Computed values

Crystal	Symmetry	Method	E_form [eV per atom]
Mg-Y-Pd compound Mg₂YPd₃	P4/mmm, no. 123	OFR2	-0.71
AgCu2VSe4	P-42m	TM	-0.36